At the PBEsol on r2SCAN+rVV10 geometries level, a free-standing (110) film of 6 cation layers cut from tetragonal (P42/nmc) ZrO2 (indexed on a 3.6 × 3.6 × 5.2 Å cell, with 4 H2O taken up on each face per 26 Å² cell) (remark: the same calculation in r2SCAN+rVV10 missed its lab check; the bare film is only metastable) shows an energy change from the bare film (per H2O taken up, negative if favorable) of -1.230 eV. According to LDA on r2SCAN+rVV10 geometries, a free-standing (011) slab of polar orthorhombic (Pca21) Hf₀.₅Zr₀.₅O₂ with 8 cation layers (polar along c, alternating Hf/Zr cation planes, 37 Å² surface cell with 1 O per face exchanged for 2 F each, faces named after the polarization direction as cut) (remark: not checked against measurements; the film left that phase as it relaxed, and what it became depends on the search; the bare film is only metastable) has an energy change from the bare film (per O replaced by 2 F, taking up HF and giving off H2O, negative if favorable) of -3.091 eV.